Simulation summary

formula; symmetry; theory; wavelength (dip in reflectance) [nm]; reflectance (dip in reflectance) [%]
Sc5PtCu4; P4/mmm; DFT (r2SCAN); 460; 26
LaY3B24; Cmmm; DFT (r2SCAN); 620; 6
CuGeAs2; I-42d; DFT (r2SCAN); 650; 28
MgPd4In3; No. 139; DFT (r2SCAN); 410; 34
La3Au2N; C2/c; DFT (r2SCAN); 460; 30
MgAu2ZnAl; No. 156; DFT (r2SCAN); 750; 45
Zr6CuZn5; No. 71; DFT (r2SCAN); 450; 50
ScMgZnAl; F-43m; DFT (r2SCAN); 620; 46
Zr2Rh3Au; No. 164; DFT (r2SCAN); 440; 48
Zr6GaSn2; P-62m; DFT (r2SCAN); 530; 38
Zr2NiSiP; No. 194; DFT (r2SCAN); 480; 41
SrCaInAl; No. 216; DFT (r2SCAN); 570; 53
Y3Pt2Si4; C2/m; DFT (r2SCAN); 440; 34
Sr2Au4ZnSn3; P-4m2; DFT (r2SCAN); 670; 57
La4Pd12Si; No. 229; DFT (r2SCAN); 670; 42
KHgIn3; No. 107; DFT (r2SCAN); 430; 53